Computed values

FrKHfO₃ (Cmcm, #63) by r2SCAN meta-GGA → Hf–O nearest-neighbor distance 1.91 Å, K–O nearest-neighbor distance 2.66 Å, Fr–O nearest-neighbor distance 3.08 Å
MoPd4Cu (Pmmm) by r2SCAN meta-GGA → density of states at the Fermi level 0.57 per eV per atom
Ba₈Sb₅H (I4̄, #82), 121Sb Mössbauer spectroscopy by r²SCAN+rVV10 → average isomer shift relative to InSb 1.17 mm/s
La₃SiO₂N₃ (Fmm2, #42) by r²SCAN shifted to the HSE06 gap → computed energy difference ΔE (absorption onset minus band gap) 0.72 eV, energy at which direct absorption first reaches 10 per micrometre 3.81 eV, direct absorption coefficient at 589 nm 0.00 per μm, η_max of an ideal 0.5 μm thick solar cell (direct transitions only) 3.6 %